PBEsol (partly with r2SCAN force constants) + T-matrix and Boltzmann transport run on ZnInGaO4 (indium gallium zinc oxide) [No. 160], antimony-on-gallium substitution (SbGa), ordered model, charge +2, no free-carrier scattering, 1e20 defects/cm³, averaged over directions (remark: the same calculation in r2SCAN missed its lab check on dopants that give free carriers; the defect's scattering is probably a little low; the real, disordered material conducts heat much less well) finished: κ_L (300 K, defect IFC perturbation only) = 21.3 W/(m·K)
HSE06 (partly with r2SCAN force constants) + T-matrix and Boltzmann transport run on zinc blende boron nitride, carbon-on-nitrogen substitution (CN), charge -1, no free-carrier scattering (remark: the same calculation in r2SCAN missed its lab check on dopants that give free carriers; the defect's scattering is probably a little low) finished: phononic thermal conductivity at 300 K with 1 × 10¹⁷ defects per cubic centimeter = 905 W/(m·K), lattice thermal conductivity at 300 K for a defect concentration of 1 × 10¹⁸ cm⁻³ = 905 W/(m·K), 300 K lattice thermal conductivity at a defect density of 1E19 cm-3 = 903 W/(m·K), κ_ph (T = 300 K, N_def = 1 × 10²⁰ cm⁻³) = 888 W/(m·K), 300 K lattice thermal conductivity at a defect density of 1E21 cm-3 = 782 W/(m·K)
PBEsol (partly with r2SCAN force constants) + T-matrix and Boltzmann transport run on 3C-SiC [F-43m], interstitial Cl, charge +1, no free-carrier scattering (remark: the same calculation in r2SCAN missed its lab check on dopants that give free carriers; the defect's scattering is probably a little low; may not be converged in the phonon mesh; from a small supercell, whose images affect the defect strongly) finished: phononic thermal conductivity at 300 K with 1 × 10¹⁷ defects per cubic centimeter = 481 W/(m·K), lattice thermal conductivity at 300 K for a defect concentration of 1 × 10¹⁸ cm⁻³ = 466 W/(m·K), 300 K lattice thermal conductivity at a defect density of 1E19 cm-3 = 384 W/(m·K), κ_ph (T = 300 K, N_def = 1 × 10²⁰ cm⁻³) = 219 W/(m·K), 300 K lattice thermal conductivity at a defect density of 1E21 cm-3 = 98.1 W/(m·K)
r2SCAN + T-matrix and Boltzmann transport run on monoclinic gallium oxide, erbium-on-gallium substitution (ErGa), octahedral Ga site, neutral, 1e20 defects/cm³, averaged over directions (remark: this method missed its lab check) finished: κ_ph at 300 K for a 20 nm phonon-boundary scattering length = 5.31 W/(m·K), κ_ph at 300 K for a 100 nm phonon-boundary scattering length = 7.90 W/(m·K), κ_ph at 300 K for a 1000 nm phonon-boundary scattering length = 11.3 W/(m·K)
HSE06 (partly with r2SCAN force constants) + T-matrix and Boltzmann transport run on wurtzite aluminum nitride [No. 186], lithium-on-aluminum substitution (LiAl), charge -2, no free-carrier scattering, 1e20 defects/cm³, averaged over directions (remark: the same calculation in r2SCAN missed its lab check on dopants that give free carriers; the defect's scattering is probably a little low) finished: κ_L (300 K, defect IFC perturbation only) = 190 W/(m·K)
PBEsol (partly with r2SCAN force constants) + T-matrix and Boltzmann transport run on cubic boron arsenide, molybdenum-on-boron substitution (MoB), charge +1, 2 unpaired electrons, no free-carrier scattering (remark: the same calculation in r2SCAN missed its lab check on dopants that give free carriers; leaves out scattering by the defect's spin or reorientation; rough, as it's largely extrapolated to long waves; from a small supercell, whose images affect the defect strongly) finished: 300 K lattice thermal conductivity at a defect density of 1E21 cm-3 = 32.6 W/(m·K)
PBEsol (partly with r2SCAN force constants) + T-matrix and Boltzmann transport run on beta-Si3N4 [P63/m], Se on N's site, 2c (on the threefold axis) N site, charge +1, no free-carrier scattering, 1e20 defects/cm³, averaged over directions (remark: the same calculation in r2SCAN missed its lab check on dopants that give free carriers; the defect's scattering is probably a little low; this method makes the pure crystal's conductivity far too high) finished: κ_ph at 300 K for a 20 nm phonon-boundary scattering length = 17.3 W/(m·K), κ_ph at 300 K for a 100 nm phonon-boundary scattering length = 32.6 W/(m·K), κ_ph at 300 K for a 1000 nm phonon-boundary scattering length = 50.9 W/(m·K)
PBEsol (partly with r2SCAN force constants) + T-matrix and Boltzmann transport run on sapphire (alumina), manganese-on-aluminum substitution (MnAl), charge +1, 3 unpaired electrons, no free-carrier scattering, averaged over directions (remark: the same calculation in r2SCAN missed its lab check on dopants that give free carriers; the defect's scattering is probably a little low; leaves out scattering by the defect's spin or reorientation) finished: phononic thermal conductivity at 300 K with 1 × 10¹⁷ defects per cubic centimeter = 36.5 W/(m·K), lattice thermal conductivity at 300 K for a defect concentration of 1 × 10¹⁸ cm⁻³ = 36.4 W/(m·K), 300 K lattice thermal conductivity at a defect density of 1E19 cm-3 = 36.1 W/(m·K), κ_ph (T = 300 K, N_def = 1 × 10²⁰ cm⁻³) = 33.4 W/(m·K), 300 K lattice thermal conductivity at a defect density of 1E21 cm-3 = 23.2 W/(m·K)
PBEsol (partly with r2SCAN force constants) + T-matrix and Boltzmann transport run on diamond cubic Si [Fd-3m], interstitial F, charge -1, no free-carrier scattering, 1e20 defects/cm³ (remark: the same calculation in r2SCAN missed its lab check on dopants that give free carriers) finished: LTC at 300 K with the defect modelled as massless and altering only the interatomic force constants = 97.1 W/(m·K)
PBEsol (partly with r2SCAN force constants) + T-matrix and Boltzmann transport run on C [Fd-3m], Sc on C's site, charge +1, no free-carrier scattering, 1e20 defects/cm³ (remark: the same calculation in r2SCAN missed its lab check on dopants that give free carriers; rough, as its electronic state depends on the k-points; rough, as it relaxed to another structure than r2SCAN's; that move may be an artifact of one k-point; rough, as its distortion may be an artifact of one k-point) finished: phonon thermal conductivity at 300 K with the defect's mass mismatch but unchanged force constants = 766 W/(m·K), κ_L (300 K, defect IFC perturbation only) = 569 W/(m·K)
r2SCAN + T-matrix and Boltzmann transport run on ZB indium phosphide, tellurium-on-phosphorus substitution (TeP), charge +1, no free-carrier scattering (remark: this method missed its lab check on dopants that give free carriers; the defect's scattering is probably a little low) finished: phononic thermal conductivity at 300 K with 1 × 10¹⁷ defects per cubic centimeter = 63.7 W/(m·K), lattice thermal conductivity at 300 K for a defect concentration of 1 × 10¹⁸ cm⁻³ = 59.9 W/(m·K), 300 K lattice thermal conductivity at a defect density of 1E19 cm-3 = 45.1 W/(m·K), κ_ph (T = 300 K, N_def = 1 × 10²⁰ cm⁻³) = 25.5 W/(m·K), 300 K lattice thermal conductivity at a defect density of 1E21 cm-3 = 11.2 W/(m·K)
PBEsol (partly with r2SCAN force constants) + T-matrix and Boltzmann transport run on zinc blende gallium arsenide, lithium in an interstitial position (Li_i), charge +1, no free-carrier scattering, 1e20 defects/cm³ (remark: the same calculation in r2SCAN missed its lab check on dopants that give free carriers; the defect's scattering is probably a little low) finished: κ_ph at 300 K for a 20 nm phonon-boundary scattering length = 5.32 W/(m·K), κ_ph at 300 K for a 100 nm phonon-boundary scattering length = 11.3 W/(m·K), κ_ph at 300 K for a 1000 nm phonon-boundary scattering length = 21.5 W/(m·K)